[r2SCAN + a Boltzmann size-effect model] hexagonal PtPb, (10-10) single crystal, transport along [-12-10], fully diffuse surface scattering (p = 0) (remark: not checked against measurements; its bulk resistivity comes from a calculation that missed its lab check): ρ(295 K) of a square wire, w = h = 5 nm = 31.3 μΩ·cm, ρ(295 K) of a square wire, w = h = 10 nm = 22.3 μΩ·cm, ρ(295 K) of a square wire, w = h = 20 nm = 17.8 μΩ·cm